Relaxed structures from a DFT study of these cases:
- an O vacancy with added H and Cl near the interface of SiO2 on Si(001) (model 2)
- an O vacancy near the interface of SiO2 on Si(001) (model 2)

They can include metastable forms and reference structures, such as a clean host or a free molecule. Learned potentials proposed many of the starting structures, and made any amorphous part.

A periodic cell (ClH7O83Si167, charge +2), relaxed in r2SCAN:
258
Lattice="12.1738 0 0 0 12.1738 0 0.0833 -0.0539 29.9199" pbc="T T T"
H 12.127 8.179 0.055
Si 9.065 6.949 0.208
Si 7.038 10.75 0.54
Si 4.114 5.247 0.657
O 7.85 7.937 0.659
Si 0.936 0.41 0.813
O 8.597 5.58 0.935
O 3.873 6.798 1.05
H 3.526 1.229 1.121
Si 10.065 3.009 1.087
Si 11.163 7.753 1.084
O 2.045 11.422 1.135
Si 4.911 1.759 1.209
Si 0.028 4.093 1.207
Si 10.913 11.645 1.255
Si 7.316 8.843 1.933
O 2.986 9.096 1.881
Si 6.149 0.055 2.204
Si 8.734 4.586 2.227
Si 1.135 2.334 2.291
Si 4.739 3.756 2.361
Si 3.542 7.646 2.403
Si 2.514 10.561 2.442
Si 9.921 1.149 2.478
Si 12.054 6.063 2.453
Si 10.993 9.652 2.457
Si 6.738 4.265 3.527
Si 5.589 7.995 3.498
Si 7.929 0.657 3.628
Si 9.033 9.182 3.613
Si 4.355 11.492 3.602
Si 2.959 3.001 3.668
Si 1.796 6.669 3.691
Si 10.276 5.452 3.813
Si 0.636 10.217 3.817
Si 11.649 1.809 3.867
Si 6.129 6.119 4.885
Si 3.676 1.156 4.961
Si 7.307 2.472 4.981
Si 2.393 4.832 5.039
Si 9.639 7.344 5.035
Si 4.936 9.708 5.004
Si 8.489 10.987 5.007
Si 10.973 3.649 5.149
Si 0.047 12.1 5.117
Si 1.221 8.422 5.155
Si 5.484 1.818 6.335
Si 4.291 5.471 6.296
Si 1.893 0.555 6.402
Si 9.111 3.026 6.413
Si 7.855 6.695 6.393
Si 11.501 7.878 6.42
Si 3.102 9.084 6.39
Si 6.701 10.351 6.393
Si 10.333 11.532 6.389
Si 0.619 4.263 6.473
Si 6.09 0.003 7.726
Si 9.734 1.184 7.747
Si 4.879 3.646 7.7
Si 3.678 7.261 7.731
Si 1.249 2.388 7.756
Si 8.5 4.863 7.751
Si 12.143 6.079 7.805
Si 7.275 8.522 7.756
Si 10.936 9.72 7.765
Si 2.48 10.911 7.757
Si 7.917 0.574 9.097
Si 11.581 1.767 9.099
Si 3.065 3.025 9.101
Si 6.688 4.229 9.105
Si 10.319 5.447 9.14
Si 1.833 6.702 9.108
Si 5.46 7.905 9.12
Si 9.108 9.111 9.108
Si 0.62 10.325 9.096
Si 4.285 11.563 9.106
Si 2.44 4.858 10.443
Si 6.09 6.074 10.45
Si 3.66 1.192 10.482
Si 7.287 2.375 10.457
Si 10.941 3.581 10.45
Si 9.724 7.305 10.468
Si 1.226 8.527 10.485
Si 4.859 9.748 10.474
Si 8.525 10.937 10.474
Si 12.195 12.126 10.492
Si 9.118 2.938 11.806
Si 0.599 4.231 11.772
Si 4.272 5.458 11.802
Si 7.907 6.693 11.813
Si 11.545 7.931 11.826
Si 6.691 10.359 11.817
Si 1.848 0.561 11.865
Si 5.477 1.78 11.854
Si 3.036 9.178 11.855
Si 10.364 11.5 11.851
Si 1.244 2.434 13.141
Si 8.495 4.802 13.076
Si 12.123 6.061 13.095
Si 3.687 7.317 13.113
Si 9.728 1.119 13.214
Si 4.898 3.638 13.175
Si 7.301 8.552 13.158
Si 6.022 12.109 13.245
Si 10.981 9.716 13.293
Si 2.419 10.942 13.337
Si 1.801 6.711 14.34
Si 10.278 5.42 14.431
Si 11.602 1.802 14.478
Si 3.077 3.013 14.512
Si 6.744 4.247 14.52
Si 5.5 7.928 14.501
Si 7.863 0.527 14.579
Si 9.109 9.096 14.61
Si 4.26 11.491 14.734
Si 0.582 10.338 14.759
Si 2.585 4.998 15.68
Si 10.967 3.64 15.788
Si 6.329 6.172 15.811
Si 9.339 7.07 15.805
Si 7.424 2.439 15.862
Si 1.205 8.33 15.924
Si 12.206 0.155 16.044
Si 3.707 1.265 15.974
Si 8.198 10.799 15.982
Si 4.813 9.546 16.083
O 7.848 6.634 16.435
Si 0.741 4.254 16.898
Si 11.371 7.575 16.985
H 9.327 11.523 16.981
Si 4.234 6.006 17.066
Si 5.603 1.981 17.215
Si 9.349 2.711 17.237
Si 3.213 8.195 17.302
Si 1.89 0.773 17.389
Si 10.346 0.526 17.494
Si 6.648 9.895 17.582
O 5.347 3.31 18.118
O 6.098 0.818 18.221
O 11.213 8.573 18.238
H 2.214 11.745 18.198
Cl 12.135 5.843 18.279
Si 1.543 2.824 18.545
O 9.096 3.514 18.656
Si 4.286 4.365 18.738
O 3.011 8.544 18.886
O 2.917 3.54 19.055
Si 6.043 11.615 19.052
O 8.878 7.892 19.32
Si 7.289 8.34 19.346
O 9.732 10.336 19.346
O 6.312 7.044 19.507
Si 10.206 8.81 19.486
O 4.547 11.431 19.643
Si 10.47 11.749 19.64
O 0.463 2.867 19.746
O 12.043 11.644 20.021
O 4.857 4.925 20.134
Si 8.894 3.279 20.263
O 7.113 11.719 20.265
O 7.886 2.033 20.45
Si 2.964 8.349 20.504
H 7.084 9.168 20.556
Si 5.396 6.348 20.683
O 2.345 0.077 20.811
O 11.065 8.659 20.817
O 9.637 0.185 20.877
O 10.327 2.92 20.912
O 1.476 7.89 20.926
O 8.253 4.546 21.03
O 4.117 7.304 20.973
Si 3.667 11.309 20.998
Si 8.062 0.559 21.096
Si 11.905 2.775 21.193
O 3.238 9.77 21.192
Si 0.795 -0.037 21.281
Si 12.218 7.921 21.687
O 0.182 1.356 21.811
O 11.698 6.403 21.785
O 6.298 5.997 21.977
O 0.165 3.912 22.221
O 4.57 11.731 22.249
Si 7.334 4.796 22.366
O 0.762 11.044 22.43
H 7.753 0.497 22.521
O 6.596 3.402 22.76
Si 12.011 5.316 22.936
O 0.102 8.663 23.123
O 8.228 5.235 23.638
Si 0.074 10.211 23.618
O 1.141 5.824 23.713
Si 4.597 0.012 23.804
O 4.953 1.58 23.773
O 10.736 10.758 23.801
O 10.801 5.281 23.977
Si 6.108 2.64 24.118
O 3.136 11.888 24.43
Si 9.434 4.778 24.633
O 5.722 11.407 24.64
O 9.548 3.162 24.713
O 7.327 1.847 24.845
O 8.214 10.636 24.758
O 6.321 8.883 24.949
O 0.979 10.42 24.945
O 3.234 5.227 24.991
O 5.602 6.361 24.96
Si 9.73 11.093 25.035
O 5.492 3.758 25.088
O 9.665 0.534 25.233
Si 1.652 5.416 25.183
Si 8.835 1.911 25.449
Si 6.738 10.389 25.355
Si 4.734 5.108 25.503
Si 2.406 10.955 25.53
O 0.968 3.987 25.582
Si 6.065 7.603 25.885
O 3.355 9.704 25.908
O 9.248 5.438 26.097
O 1.288 6.629 26.195
O 10.31 10.169 26.224
O 2.926 2.485 26.498
Si 1.387 2.917 26.739
O 7.42 7.245 26.689
O 0.467 1.558 26.802
O 2.167 11.756 26.907
O 8.78 2.239 27.025
O 4.897 7.904 26.961
O 6.69 10.533 26.985
H 3.625 2.616 27.149
O 4.712 5.16 27.119
Si 8.293 6.02 27.271
Si 3.761 8.985 27.313
O 12.037 8.51 27.501
Si 1.106 7.434 27.593
Si 11.139 9.875 27.572
Si 0.906 0.239 27.67
O 7.299 4.819 27.738
O 12.004 11.221 27.842
O 2.448 8.285 27.941
O 5.437 2.914 28.066
O 1.165 3.696 28.122
Si 5.768 4.509 28.141
O 5.518 0.292 28.259
O 4.438 10.048 28.344
Si 5.849 10.866 28.362
O 9.281 0.15 28.491
Si 8.88 1.72 28.537
O 9.155 6.586 28.525
O 0.925 6.277 28.731
O 10.015 9.785 28.763
Si 5.869 1.676 29.032
O 1.267 0.757 29.167
O 7.461 1.826 29.3
Si 1.32 4.783 29.284
O 9.886 2.643 29.4
O 5.499 5.117 29.606
Si 9.398 11.093 29.579
O 2.885 4.715 29.754

A periodic cell (ClH7O83Si167), relaxed in r2SCAN:
258
Lattice="12.1738 0 0 0 12.1738 0 0.0833 -0.0539 29.9199" pbc="T T T"
H 12.098 8.168 0.056
Si 9.045 6.938 0.221
Si 7.033 10.743 0.554
Si 4.092 5.232 0.665
O 7.83 7.93 0.661
Si 0.924 0.404 0.824
O 8.574 5.572 0.95
O 3.854 6.786 1.049
H 3.518 1.218 1.115
Si 10.046 2.998 1.09
Si 11.144 7.742 1.094
O 2.033 11.411 1.132
Si 4.903 1.748 1.213
Si 0.008 4.08 1.217
Si 10.903 11.636 1.261
Si 7.304 8.833 1.945
O 2.97 9.083 1.873
Si 6.137 0.046 2.212
Si 8.72 4.574 2.239
Si 1.122 2.324 2.3
Si 4.728 3.745 2.365
Si 3.527 7.635 2.405
Si 2.501 10.549 2.442
Si 9.907 1.139 2.48
Si 12.041 6.052 2.459
Si 10.978 9.644 2.462
Si 6.726 4.253 3.535
Si 5.574 7.984 3.5
Si 7.918 0.647 3.634
Si 9.02 9.171 3.621
Si 4.34 11.478 3.603
Si 2.949 2.991 3.673
Si 1.785 6.658 3.694
Si 10.265 5.44 3.822
Si 0.625 10.207 3.818
Si 11.634 1.799 3.871
Si 6.118 6.11 4.891
Si 3.664 1.143 4.96
Si 7.297 2.459 4.987
Si 2.383 4.822 5.043
Si 9.628 7.332 5.042
Si 4.924 9.697 5.007
Si 8.477 10.977 5.013
Si 0.034 12.089 5.119
Si 10.964 3.638 5.156
Si 1.209 8.413 5.156
Si 5.472 1.801 6.334
Si 4.282 5.458 6.301
Si 1.881 0.547 6.402
Si 9.102 3.014 6.417
Si 7.844 6.684 6.4
Si 11.492 7.867 6.425
Si 3.089 9.075 6.39
Si 6.688 10.341 6.397
Si 10.322 11.521 6.394
Si 0.613 4.25 6.48
Si 6.08 -0.008 7.731
Si 4.868 3.625 7.698
Si 3.667 7.253 7.731
Si 9.727 1.174 7.751
Si 1.243 2.376 7.764
Si 8.49 4.849 7.754
Si 12.135 6.067 7.808
Si 7.265 8.514 7.76
Si 10.928 9.71 7.769
Si 2.47 10.906 7.755
Si 7.91 0.561 9.099
Si 11.574 1.756 9.105
Si 3.063 3.009 9.109
Si 6.676 4.202 9.1
Si 10.313 5.431 9.141
Si 1.826 6.692 9.111
Si 5.446 7.9 9.12
Si 9.099 9.101 9.111
Si 0.613 10.321 9.095
Si 4.271 11.557 9.108
Si 2.432 4.846 10.443
Si 6.068 6.049 10.423
Si 3.66 1.18 10.498
Si 7.286 2.358 10.466
Si 10.934 3.569 10.457
Si 9.713 7.288 10.463
Si 1.222 8.526 10.48
Si 4.848 9.747 10.476
Si 8.525 10.929 10.478
Si 12.191 12.118 10.499
Si 9.122 2.91 11.821
Si 0.596 4.215 11.775
Si 4.265 5.448 11.797
Si 7.879 6.652 11.776
Si 11.537 7.933 11.81
Si 6.683 10.356 11.809
Si 1.84 0.558 11.877
Si 5.486 1.757 11.872
Si 3.023 9.185 11.861
Si 10.364 11.491 11.861
Si 8.474 4.782 13.064
Si 12.116 6.064 13.067
Si 3.674 7.313 13.103
Si 7.282 8.51 13.092
Si 9.749 1.104 13.246
Si 1.231 2.426 13.163
Si 4.9 3.631 13.17
Si 10.967 9.697 13.293
Si 6.07 12.101 13.275
Si 2.401 10.942 13.354
Si 1.787 6.705 14.326
Si 10.275 5.413 14.386
Si 11.613 1.794 14.532
Si 3.084 3.01 14.507
Si 6.744 4.2 14.53
Si 5.496 7.929 14.471
Si 9.047 9.058 14.527
Si 7.925 0.47 14.634
Si 4.268 11.501 14.722
Si 0.54 10.379 14.781
Si 2.561 4.994 15.672
Si 9.333 7.066 15.745
Si 10.929 3.666 15.771
Si 6.328 6.164 15.768
Si 7.495 2.409 15.881
Si 1.183 8.342 15.89
Si 3.756 1.282 15.971
Si 8.363 10.736 16.021
Si 4.813 9.556 16.065
Si 12.2 0.194 16.153
O 7.846 6.626 16.386
H 9.584 11.035 16.805
Si 0.707 4.231 16.881
Si 4.23 6.038 17.011
Si 11.353 7.581 16.95
Si 5.647 2.006 17.184
Si 9.382 2.745 17.283
Si 3.201 8.215 17.252
Si 1.939 0.798 17.373
Si 6.659 9.94 17.52
Si 10.91 1.099 17.887
O 5.456 3.406 18
Cl 12.117 5.864 18.246
O 11.194 8.594 18.19
H 2.299 11.785 18.195
O 5.975 0.883 18.3
Si 1.553 2.834 18.53
O 9.012 3.696 18.609
Si 4.34 4.386 18.648
O 3.017 8.556 18.849
O 3.012 3.511 18.896
Si 6.061 11.632 19.035
O 8.846 7.991 19.284
Si 7.251 8.412 19.305
O 9.771 10.428 19.286
Si 10.189 8.893 19.424
O 6.317 7.08 19.496
Si 10.546 11.824 19.637
O 4.601 11.329 19.685
O 0.733 3.176 19.895
O 4.893 4.924 20.07
Si 8.927 3.355 20.196
O 12.063 11.448 20.159
O 7.15 11.766 20.233
O 7.964 2.075 20.401
Si 2.946 8.327 20.454
H 7.029 9.215 20.531
Si 5.396 6.35 20.636
O 2.381 0.055 20.815
O 10.404 3.013 20.752
O 1.451 7.852 20.848
O 11.028 8.65 20.765
O 9.679 0.184 20.916
O 4.095 7.279 20.935
Si 8.117 0.599 21.05
Si 3.676 11.254 21.001
Si 11.957 2.861 21.149
O 8.291 4.566 21.068
O 3.188 9.73 21.199
Si 0.826 -0.033 21.287
Si 12.2 7.941 21.617
O 0.195 1.396 21.676
O 11.679 6.426 21.805
O 6.276 5.989 21.955
O 12.227 3.894 22.349
O 4.558 11.649 22.287
Si 7.316 4.796 22.351
H 7.752 0.574 22.469
O 0.844 11.223 22.594
O 6.571 3.398 22.736
Si 11.957 5.347 22.965
O 0.148 8.738 23.026
Si 0.108 10.247 23.62
O 8.166 5.221 23.669
O 1.095 5.846 23.745
Si 4.594 -0.019 23.816
O 4.953 1.551 23.762
O 10.749 10.742 23.82
O 10.745 5.37 24.014
Si 6.096 2.63 24.088
O 3.143 11.879 24.48
Si 9.397 4.789 24.639
O 9.554 3.173 24.714
O 5.723 11.404 24.679
O 7.322 1.865 24.837
O 8.214 10.613 24.776
O 3.209 5.214 24.983
O 5.576 6.353 24.969
O 6.305 8.872 24.975
O 0.979 10.366 24.993
Si 9.731 11.087 25.032
O 5.463 3.741 25.064
O 9.653 0.531 25.221
Si 1.629 5.413 25.191
Si 8.833 1.915 25.432
Si 6.738 10.376 25.374
Si 4.711 5.088 25.489
O 0.948 3.985 25.6
Si 2.4 10.934 25.555
Si 6.042 7.587 25.9
O 3.359 9.691 25.941
O 9.212 5.417 26.12
O 1.292 6.619 26.224
O 10.302 10.177 26.24
O 2.907 2.476 26.512
Si 1.369 2.91 26.748
O 7.391 7.226 26.711
O 0.455 1.545 26.81
O 2.159 11.739 26.934
O 8.779 2.229 27.015
O 4.877 7.877 26.986
O 6.694 10.51 27.009
O 4.686 5.131 27.108
H 3.612 2.618 27.152
Si 8.264 6 27.29
Si 3.753 8.969 27.342
O 12.026 8.503 27.516
Si 1.096 7.427 27.615
Si 11.129 9.871 27.582
Si 0.897 0.23 27.685
O 7.27 4.797 27.753
O 11.995 11.214 27.867
O 2.435 8.279 27.974
O 5.404 2.893 28.067
O 1.141 3.684 28.134
Si 5.736 4.488 28.14
O 5.506 0.271 28.266
O 4.441 10.024 28.374
Si 5.85 10.848 28.38
O 9.269 0.144 28.495
Si 8.868 1.714 28.528
O 9.13 6.566 28.54
O 0.907 6.267 28.75
O 10.002 9.777 28.77
Si 5.853 1.659 29.034
O 1.253 0.76 29.178
O 7.446 1.823 29.283
Si 1.296 4.769 29.298
O 9.868 2.639 29.398
O 5.468 5.104 29.6
Si 9.389 11.088 29.586
O 2.862 4.699 29.764

A periodic cell (ClH7O83Si167), relaxed in r2SCAN:
258
Lattice="12.1738 0 0 0 12.1738 0 0.0833 -0.0539 29.9199" pbc="T T T"
H 12.112 8.186 0.062
Si 9.055 6.956 0.206
Si 7.013 10.753 0.545
Si 4.1 5.254 0.671
O 7.838 7.938 0.667
Si 0.918 0.414 0.829
O 8.593 5.578 0.922
H 3.509 1.24 1.123
Si 10.047 3.015 1.096
O 3.853 6.805 1.062
Si 11.149 7.762 1.094
Si 4.896 1.766 1.225
Si 0.011 4.104 1.224
O 2.028 11.428 1.152
Si 10.893 11.649 1.269
Si 7.301 8.847 1.944
O 2.97 9.105 1.891
Si 6.129 0.058 2.218
Si 8.718 4.6 2.232
Si 1.116 2.341 2.307
Si 4.721 3.765 2.376
Si 3.526 7.655 2.418
Si 9.901 1.157 2.487
Si 12.038 6.075 2.467
Si 10.976 9.659 2.472
Si 2.497 10.568 2.462
Si 6.723 4.282 3.539
Si 5.572 8.007 3.513
Si 7.909 0.669 3.642
Si 9.014 9.195 3.627
Si 4.335 11.503 3.623
Si 2.94 3.012 3.686
Si 1.779 6.683 3.708
Si 10.255 5.469 3.823
Si 0.618 10.228 3.835
Si 11.625 1.822 3.88
Si 6.113 6.134 4.905
Si 3.658 1.17 4.982
Si 7.288 2.486 4.997
Si 4.921 9.72 5.024
Si 8.471 11.001 5.025
Si 2.373 4.846 5.056
Si 9.62 7.357 5.051
Si 0.026 12.115 5.131
Si 10.95 3.666 5.163
Si 1.204 8.435 5.174
Si 4.272 5.486 6.314
Si 1.869 0.574 6.42
Si 5.466 1.837 6.358
Si 9.09 3.045 6.433
Si 7.839 6.713 6.415
Si 11.482 7.895 6.44
Si 3.084 9.1 6.411
Si 6.684 10.368 6.415
Si 10.315 11.549 6.409
Si 0.596 4.281 6.489
Si 6.074 0.021 7.75
Si 4.861 3.667 7.725
Si 9.72 1.205 7.767
Si 1.228 2.41 7.776
Si 8.478 4.882 7.777
Si 12.122 6.096 7.826
Si 3.66 7.276 7.753
Si 7.262 8.541 7.782
Si 10.917 9.737 7.787
Si 2.454 10.93 7.773
Si 7.905 0.596 9.119
Si 11.564 1.793 9.125
Si 3.043 3.052 9.123
Si 6.665 4.255 9.138
Si 1.811 6.722 9.13
Si 5.445 7.92 9.14
Si 9.093 9.134 9.139
Si 0.598 10.342 9.12
Si 4.256 11.586 9.119
Si 10.299 5.467 9.165
Si 3.644 1.22 10.498
Si 7.28 2.399 10.48
Si 10.926 3.609 10.482
Si 2.415 4.884 10.473
Si 6.07 6.1 10.493
Si 9.702 7.323 10.498
Si 1.198 8.542 10.513
Si 4.827 9.765 10.478
Si 8.515 10.966 10.505
Si 12.178 12.149 10.513
Si 9.104 2.972 11.841
Si 0.578 4.263 11.814
Si 4.24 5.49 11.842
Si 6.65 10.387 11.808
Si 1.836 0.585 11.881
Si 5.47 1.798 11.867
Si 7.889 6.727 11.858
Si 11.518 7.945 11.862
Si 3.014 9.189 11.873
Si 10.357 11.536 11.892
Si 8.494 4.835 13.126
Si 1.232 2.454 13.165
Si 4.895 3.656 13.183
Si 12.084 6.082 13.158
Si 3.628 7.34 13.172
Si 7.27 8.612 13.167
Si 9.723 1.167 13.258
Si 10.957 9.733 13.319
Si 2.416 10.962 13.339
Si 6.022 12.13 13.255
Si 1.746 6.727 14.434
Si 11.603 1.861 14.534
Si 3.087 3.015 14.509
Si 6.723 4.277 14.543
Si 10.251 5.454 14.524
Si 5.471 7.961 14.513
Si 7.854 0.522 14.597
Si 9.035 9.209 14.611
Si 4.265 11.495 14.743
Si 0.598 10.347 14.75
Si 2.56 4.958 15.692
Si 7.408 2.448 15.842
Si 6.302 6.21 15.825
Si 9.298 7.185 15.787
Si 10.975 3.685 15.905
Si 12.142 0.126 16.025
Si 3.684 1.257 15.98
Si 1.138 8.363 16.015
Si 4.83 9.565 16.129
Si 8.455 10.983 16.15
O 7.809 6.705 16.433
H 10.79 9.617 16.831
Si 0.782 4.265 17.036
Si 11.115 8.162 16.995
Si 4.194 6.008 17.07
Si 5.596 1.99 17.206
Si 9.337 2.59 17.218
Si 10.09 0.251 17.265
Si 3.189 8.211 17.323
Si 1.856 0.669 17.36
Si 6.717 9.955 17.557
O 5.39 3.362 18.064
H 2.243 11.604 18.087
O 6.058 0.868 18.28
Si 1.571 2.693 18.529
Cl 0.596 5.729 18.525
O 11.069 7.916 18.615
O 9.054 3.348 18.668
Si 4.261 4.328 18.716
O 3 8.53 18.927
O 2.978 3.374 19.025
Si 6.025 11.618 19.035
O 9.849 10.145 19.253
Si 7.111 8.403 19.424
Si 10.468 11.627 19.433
O 6.147 7.076 19.488
O 4.528 11.411 19.635
O 8.653 7.917 19.701
Si 10.11 8.622 19.692
O 0.536 2.724 19.78
O 12.043 11.635 19.881
O 4.8 4.882 20.137
Si 8.893 3.198 20.275
O 7.079 11.685 20.272
Si 2.921 8.331 20.535
O 7.889 1.976 20.591
H 6.687 9.218 20.587
O 9.653 0.084 20.688
Si 5.309 6.319 20.674
O 2.303 0.007 20.806
O 10.343 2.888 20.914
O 8.252 4.495 21.011
O 4.006 7.224 21.038
O 1.407 7.972 20.971
Si 3.651 11.28 20.982
Si 8.119 0.452 21.069
O 10.926 8.66 21.073
Si 11.917 2.69 21.183
O 3.282 9.734 21.234
Si 0.731 12.061 21.202
O 0.124 1.252 21.824
O 11.726 6.358 21.803
Si 12.176 7.905 21.772
O 6.279 5.976 21.936
O 0.172 3.828 22.232
O 4.54 11.754 22.237
Si 7.326 4.788 22.324
O 0.661 10.918 22.317
H 7.928 0.292 22.512
O 6.577 3.415 22.775
Si 12.023 5.244 22.921
O 0.102 8.595 23.247
O 8.229 5.24 23.599
Si 12.215 10.18 23.599
O 1.15 5.752 23.714
Si 4.579 0.023 23.784
O 4.936 1.591 23.783
O 10.707 10.742 23.806
O 10.813 5.235 23.977
Si 6.099 2.643 24.119
O 3.124 11.915 24.435
Si 9.419 4.778 24.607
O 5.697 11.406 24.626
O 9.515 3.163 24.724
O 7.307 1.832 24.849
O 8.194 10.638 24.775
O 0.953 10.485 24.908
O 3.225 5.205 25.034
O 5.587 6.36 24.961
O 6.304 8.886 24.952
Si 9.714 11.091 25.036
O 5.492 3.75 25.116
O 9.652 0.532 25.245
Si 1.639 5.389 25.194
Si 6.711 10.397 25.35
Si 8.813 1.905 25.451
Si 4.734 5.102 25.517
Si 2.381 10.974 25.511
O 0.96 3.965 25.617
Si 6.042 7.606 25.883
O 3.317 9.708 25.888
O 9.219 5.456 26.071
O 1.26 6.613 26.192
O 10.289 10.174 26.236
O 2.909 2.452 26.565
O 7.387 7.246 26.704
O 0.447 1.546 26.824
Si 1.371 2.902 26.777
O 4.865 7.914 26.948
O 2.149 11.747 26.91
O 8.756 2.232 27.031
O 6.655 10.544 26.982
O 4.724 5.173 27.134
H 3.619 2.65 27.186
Si 8.284 6.026 27.265
Si 3.728 8.996 27.293
O 12.008 8.498 27.5
Si 1.082 7.426 27.585
Si 11.117 9.869 27.58
Si 0.894 0.225 27.685
O 7.305 4.821 27.758
O 2.419 8.289 27.924
O 11.995 11.205 27.861
O 5.433 2.925 28.086
O 1.135 3.686 28.155
Si 5.772 4.518 28.161
O 5.49 0.3 28.271
O 4.404 10.058 28.329
Si 5.819 10.873 28.362
O 9.274 0.151 28.5
Si 8.865 1.72 28.543
O 9.147 6.6 28.517
O 0.912 6.276 28.732
O 9.994 9.783 28.772
Si 5.853 1.679 29.049
O 1.255 0.746 29.179
O 7.448 1.815 29.31
Si 1.304 4.787 29.303
O 9.867 2.65 29.405
O 5.492 5.13 29.622
Si 9.381 11.094 29.59
O 2.877 4.724 29.753
